Simulation summary

H-occupied O vacancy in amorphous In-Sb oxide with In:Sb = 5:1 | HSE06 hybrid DFT (remark: a learned potential made the glass; not checked against measurements; leaves out levels buried in the valence band; some of its traps are shallow in r2SCAN, and may ionise in a larger cell) | site-to-site spread (SD) of the occupied defect Kohn-Sham eigenvalue, charge state -1 0.27 eV
α-alumina, Hf-N pair (Hf_Al–N_O), charge +1, spin 1/2, about C1 symmetry, nucleus: O with 3 Al at 1.85 to 2.02 Å and 1 Hf at 1.97 Å, 4.06 Å from the atom with the most spin | PBEsol on HSE06 geometries | ¹⁷O Fermi contact term -4.12 MHz | ¹⁷O anisotropic HFCC A_aniso (A∥ = A_iso + 2A_aniso) -4.39 MHz | ¹⁷O nuclear quadrupole coupling e²Qq/h 2.04 MHz | net spin within the atom's Voronoi cell 0.025 electrons
Ni(CH2CHCH)Cp adsorbed on Ni/Si-terminated NiSi(010) (axes b < a < c) | r²SCAN+rVV10//rev-vdW-DF2 (remark: the same calculation in rev-vdW-DF2 missed its lab check; an adsorbate's ring lies on the surface, and has nearly left its metal) | E_f [reference phases: Ni(s), CH4(g), H2(g)] 7.61 eV
wurtzite GaN in P63mc, Cd on Ga's site next to F on N's site, in its lowest form at each charge | HSE06 hybrid DFT (remark: not checked against measurements) | transition level ε(+/−) measured from the VBM 3.09 eV | pressure coefficient of ε(+1/-1) − EV 0 meV/GPa | d[EC − ε(+1/-1)]/dP 39 meV/GPa